First-principles data

| compound | symmetry | system | functional | remark | result | experimental value |
|---|---|---|---|---|---|---|
| F-43m SiGe host with nitrogen incorporated at 0.926% of the silicon lattice positions (2.2×10²⁰ cm⁻³) | - | ordered alloy, periodic array of neutral dopants, at the undoped r2SCAN lattice, no spin-orbit coupling | LAK on r2SCAN geometries | not checked against measurements | dopant scattering potential for electrons (rms matrix element times cell volume, between states 0.38 Å⁻¹ apart and 0.00 eV from the band edge) 98 eV Å³ | - |
| surface reaction CH₃CHCH₂_ads → CH₂CHCH₂_ads + H_ads on NiAl(110), Al/Ni termination | - | - | RPBE//rev-vdW-DF2 | not checked against measurements | reaction energy (each species adsorbed separately) 0.37 eV | - |
| RhCl(PF3)* → Rh(PF3)* + Cl* on Al/Rh-terminated RhAl(110) | - | - | optB88-vdW//rev-vdW-DF2 | the same calculation in rev-vdW-DF2 missed its lab check; the saddle has no imaginary mode on a rigid slab | activation barrier from the adsorbed reactant 0.32 eV | - |
| α-cristobalite SiO2(101) with 4.9 single silanols per nm² | - | C atom (in C6H6N; bonded to H and 2 C; one of 5 alike) of the adsorbed product of the step OH* + aniline → NHPh* + H2O, coverage 0.61 per nm² | r2SCAN ΔSCF on r2SCAN+rVV10 geometries | not checked against measurements; the product may have lower forms | core-level C 1s binding-energy shift (relative to C bonded to H and 2 C in gaseous aniline, 1.39 and 1.40 Å from its heavy neighbours) 0.04 eV; initial-state part of the C 1s shift (relative to C bonded to H and 2 C in gaseous aniline, 1.39 and 1.40 Å from its heavy neighbours) 0.80 eV; final-state (screening) part of the C 1s shift (relative to C bonded to H and 2 C in gaseous aniline, 1.39 and 1.40 Å from its heavy neighbours) -0.76 eV | - |
| β-Si₃N₄ (0001) surface without adsorbates | - | surface N atom (bonded to 2 Si, and to Si of the adsorbate; 0.1 Å below the adsorbate-free surface's top heavy atom) beside reacted SiMe3Cl (split into C3H8Si (on N and Si), H (on N) and Cl (on Si)), coverage 0.67 per nm² | r2SCAN on r2SCAN+rVV10 geometries | the surface is metastable, as it has a lower form; other products may be lower | Bader charge of N (ground state) -2.30 e; Bader charge of N (with the core hole, counting its charge) -1.72 e | - |
| gas-phase dissociative ionization e⁻ + TiCp(OH) → Ti(OH) + Cp⁺ + 2 e⁻ | - | - | ωB97M-V//ωB97X-D3(BJ) | not checked against measurements; unsure, as CCSD(T) disagrees; a ground state's spin is unsure | thermochemical threshold energy at 0 K 12.85 eV | - |
| formation of the Zr(NCO)₃⁻ product ion from gas-phase Zr(NCO)₄⁻ by NCO loss | - | - | ωB97M-V//ωB97X-D3(BJ) | not checked against measurements; a ground state's spin is unsure | dissociation energy at 0 K 5.32 eV | - |
| gaseous Co(SiH3)(CO)3 | - | name: tricarbonyl(silyl)cobalt | binary-encounter-Bethe (BEB) theory on Hartree-Fock orbitals with an ωB97M-V threshold | not checked against measurements; its ionization threshold is unsure; Hartree-Fock's electronic state may differ from DFT's | electron-impact ionization rate coefficient (Maxwellian electrons, kT = 2 eV) 4.8e-16 m³/s; electron-impact ionization rate coefficient (Maxwellian electrons, kT = 3 eV) 2.8e-15 m³/s; electron-impact ionization rate coefficient (Maxwellian electrons, kT = 5 eV) 1.6e-14 m³/s; electron-impact ionization rate coefficient (Maxwellian electrons, kT = 10 eV) 8.2e-14 m³/s | - |
| SiHOC(CH₃)(CHC(CH₃)(O))_ad → acac_ad + SiH_ad on CoSi₂(111) (Si termination) | - | acac: acetylacetonate | harmonic transition-state theory on RPBE//rev-vdW-DF2 | the barrier may be too low, as DFT didn't follow the whole path | log10 of the forward rate constant in s⁻¹ (200 °C) 1.8; log10 of the forward rate constant in s⁻¹ (300 °C) 3.8; log10 of the forward rate constant in s⁻¹ (400 °C) 5.2; log10 of the backward rate constant in s⁻¹ (300 °C, per site at unit coverages) -0.1 | - |
| the reaction HI* + O* → OH* + I* on Si-terminated MnP-type RhSi(011) (axes b < a < c) | - | - | optB88-vdW//rev-vdW-DF2 | not checked against measurements | reaction energy (each species adsorbed separately) -2.28 eV | - |
| clean (001)-oriented C54 TiSi₂ surface | - | Si atom (in SiH2; bonded to 2 H, and to 2 Si and Ti of the surface) of reacted SiH2I2 (split into SiH2 (on Si and Ti) and 2 × I (on Ti)), coverage 0.64 per nm² | r2SCAN on r2SCAN+rVV10 geometries | the thin slab distorts; the surface is metastable, as it has a lower form; other products may be lower | Bader charge of Si (ground state) 0.80 e; Bader charge of Si (with the core hole, counting its charge) -0.36 e; adsorbate's gain of Bader electrons with the core hole (which overstates the charge transfer) 1.56 | - |
| aqueous GeHF₂-SiH₃ + F⁻ reaction (Ge–Si cleavage, SiGe cluster model) | - | 3 further explicit waters, etchant at 1 mol/L, an alternative to the lowest path found, associative path | ωB97M-V/C-PCM//B3LYP-D4 | this method missed its lab check; rough, as a constrained structure stands in for a saddle; ωB97M-V's barriers for Ge and SiGe are far above those from measured etch rates | Gibbs energy barrier at 25 °C (largest rise from the reactants or any minimum reached first) 142.5 kJ/mol | - |
| TiN (titanium mononitride) | Fm3̄m | (100) surface plane, unreconstructed | r2SCAN+rVV10 on rescaled PBEsol geometries | not checked against measurements | work function 2.90 eV | TiN (Fm-3m): work function 3.75 eV |
| cubic SiC (3C, F-43m) with 3.12% of the carbon atoms replaced by indium (1.5×10²¹ cm⁻³) | - | periodic array of neutral dopants, at the undoped r2SCAN lattice, no spin-orbit coupling | r2SCAN | not checked against measurements | share of the conduction band edge on In 4.8 %; spin splitting of the conduction band edge (minority minus majority) 0.018 eV | - |
| reaction cyclo[CH(Si)CHCHCHCH]* → (Cp)* + Si* on Si-terminated IrSi(011) (axes b < a < c) | - | - | RPBE//rev-vdW-DF2 | - | activation barrier from the adsorbed reactant 0.64 eV | - |
| sapphire (aluminium oxide) | - | C-for-O substitution next to H at an interstitial site, charge -1, C1 symmetry, atom: the defect's H, with 1 C and 1 Al as neighbours | r2SCAN | - | bond angle C-H-Al 74 degrees | - |